compound  space group  case  theory  result
Ta2WNbMo2C3N3  Cm  -  r²SCAN  formation energy -0.62 eV/atom
WMo2  Fmmm  (0 0 1) surface, 20.0 Å thin film  GGA-PBEsol  mean distance to the closest neighbouring atom 2.685 Å; film thickness (nucleus to nucleus) 17.60 Å; minimum nearest-neighbour distance 2.646 Å